Task: estimate the r2SCAN meta-GGA result for neutral Se on the Po site in Ba3Se2Po [P-3m1, no. 164] (24-site supercell, all Δμ = 0 relative to the elemental phases).
Answer: formation energy -1.0 eV

Q: What does HSE06 hybrid DFT give for a neutral O vacancy (site 1 of 2) in Tl2Cr2PbO8 [R-3m, no. 166] (26-site supercell, all Δμ = 0 relative to the elemental phases) (remark: doubtful: it includes the strain energy of another functional's geometry)?
A: The formation energy is 3.1 eV.